Simulation summary

Compound & Symmetry & System & Functional & Remark & Result \\
\hline
pseudomorphic Pt on Pd(110) & - & 3 monolayers & r²SCAN+rVV10 & the program warned about an electronic state; the slab's magnetism may be an artefact & WF 5.38 eV; shortest adlayer–Pd(substrate) interatomic distance, first adlayer 2.74 angstrom; net Bader charge per atom of the first layer -0.07 e; size of the outermost atomic layer's Hirshfeld spin moment, per atom 0.35 μB; d-band center (ε_d) of the topmost layer relative to E_F -2.33 eV \\
tetragonal WSi2 & I4/mmm & freestanding 0.68-nm-thick (110)-oriented thin film, 3 atomic layers, with 5.6 N atoms/nm² adsorbed in an ordered layer on the top face & r²SCAN & this method missed its lab check on elements' work functions & work function Φ averaged over both faces 4.92 eV \\
cubic RhAl & Pm-3m & unsupported nanowire of diameter 1.84 nm with its axis along [100], made, 60 atoms per repeat, as Al30Rh30 & RPBE on rescaled r²SCAN geometries & this method missed its lab check on elements' work functions & work function Φ 4.07 eV \\
pseudomorphic Mo/Al(110) & - & 2 monolayers & r²SCAN+rVV10 & - & WF 4.13 eV; shortest adlayer–Al(substrate) interatomic distance, first adlayer 2.76 angstrom; size of the outermost atomic layer's Hirshfeld spin moment, per atom 0.84 μB; d-band center (ε_d) of the topmost layer relative to E_F -0.14 eV \\
cubic Au & Fm-3m & freestanding 1.17-nm-thick (110)-oriented thin film, 8 atomic layers & PBEsol on rescaled r²SCAN geometries & this method missed its lab check on elements' work functions & work function Φ 5.10 eV \\
cubic Al & Fm-3m & unsupported nanowire of diameter 1.03 nm with its axis along [100], made, 21 atoms per repeat & RPBE on rescaled r²SCAN geometries & this method missed its lab check on elements' work functions & work function Φ 4.08 eV \\
Co(0001) slab with a CH adsorbate layer & - & 0.85 nm² cell & rev-vdW-DF2 & - & work function Φ at 10.6 nm⁻² 4.08 eV; Δq_Bader per adsorbate (mean, negative for electron gain) at 10.6 nm⁻² -0.42 e; work function Φ at 14.1 nm⁻² 3.79 eV; Δq_Bader per adsorbate (mean, negative for electron gain) at 14.1 nm⁻² -0.38 e; work function Φ at 16.5 nm⁻² 3.55 eV; Δq_Bader per adsorbate (mean, negative for electron gain) at 16.5 nm⁻² -0.35 e \\
pseudomorphic Os/Al(110) & - & 2 monolayers & r²SCAN+rVV10 & the first layer mixes with or tears the substrate; a form with a torn or sheared substrate is lower & WF 5.10 eV; shortest adlayer–Al(substrate) interatomic distance, first adlayer 2.65 angstrom; size of the outermost atomic layer's Hirshfeld spin moment, per atom 0.00 μB; d-band center (ε_d) of the topmost layer relative to E_F -1.52 eV \\
COD overlayer on Ir(111) & - & 1.03 nm² cell, cod: 1,5-cyclooctadiene & rev-vdW-DF2 & - & work function Φ at 3.9 nm⁻² 4.50 eV; Δq_Bader per adsorbate (mean, negative for electron gain) at 3.9 nm⁻² -0.17 e \\
TiN(100) (clean surface) & - & full inhibitor layer of 1,2-ethanedithiol (bound by ethanedithiol → C2H5S2* + ½ H2), 1.78 nm² cell, 3.4 molecules per nm² & r²SCAN+rVV10 & - & Φ 3.09 eV \\
isolated Mn atom on a suspended pristine 1T-TiS2 monolayer & - & where it lands, in a periodic sheet of 48 atoms & r²SCAN+rVV10 & - & WF, atom side 5.11 eV \\
initially bare Mo(110), after adsorbing 14.3 N per nm² & - & 0.84 nm² cell & RPBE//r²SCAN+rVV10 & a rebuilt layer, which a real surface needn't reach; r2SCAN+rVV10 missed its lab check on level shifts & Φ 4.58 eV; change in surface work function compared with the surface before modification 0.20 eV \\